DFT results

* Nb<sub>2</sub>HfSi<sub>2</sub>C<sub>5</sub> in R3m, No. 160: PBEsol (remark: without LO-TO splitting) ω<sub>max</sub>(Γ) 812 1/cm
* GaZn<sub>2</sub>Pt in P6<sub>3</sub>/mmc, No. 194: r2SCAN e-ph resistivity at 300 K (I ∥ ab) 9.820 uOhm cm, c-axis ρ<sub>e</sub>-ph at 300 K 28.49 uOhm cm, dimensionless electron–phonon coupling λ<sub>el</sub>-ph 0.417, conduction-electron mean free path at 300 K 11.06 nm
* Al4As3Sb in Pmm2, +0.5% biaxial strain in the (001) plane: PBEsol volume 25 Å^3/atom
* MoNbGe<sub>4</sub> in C2/m, No. 12: HSE06 (remark: without LO-TO splitting) ω<sub>max</sub>(Γ) 261 1/cm
* ordered Mg<sub>0.25</sub>Cd<sub>0.5</sub>Zn<sub>0.25</sub>Se in Pm, No. 6, P = 1 GPa: DD-RSH-CAM computed E<sub>g</sub>^dir 2.676 eV
* 3C-metallic silver, uniaxially strained by +1.6% along [111], zero transverse strain: r2SCAN e-ph resistivity at 300 K (I ∥ ab) 1.896 uOhm cm, c-axis ρ<sub>e</sub>-ph at 300 K 1.968 uOhm cm, dimensionless electron–phonon coupling λ<sub>el</sub>-ph 0.152, conduction-electron mean free path at 300 K 46.14 nm [experiment: unstrained Ag (Fm-3m): resistivity 1.6 μΩ cm (bulk), electron–phonon coupling constant 0.11 (tunnelling); unstrained Ag (fcc, Fm-3m): resistivity 1.6 μΩ cm (293 K)]
* ordered Mg<sub>0.25</sub>Cd<sub>0.75</sub>S<sub>0.5</sub>Se<sub>0.5</sub> in R3m, No. 160, P = 4.5 GPa: HSE06 computed E<sub>g</sub>^dir 1.950 eV
* Rh<sub>2</sub>BaAsP in I4mm, No. 107: r2SCAN product of resistivity and electron mean free path along the c direction 18.29 10⁻¹⁶ Ω m²